Calculated properties

We ran PET-OMat-S (machine-learned potential) on GaAl2Sb3 in P3m1 (P3m1 order with 33% unlike pairs) and found that its energy difference ΔE with respect to the P63mc ordered configuration is -0.142 meV atom⁻¹. When ordered GaTe₀.₅Se₀.₅ in P3̄m1, No. 164 (P3̄m1-ordered, unlike-pair fraction 0%) is calculated with SCAN+rVV10, the energy difference ΔE with respect to the P63mc ordered configuration is 1.042 meV atom⁻¹.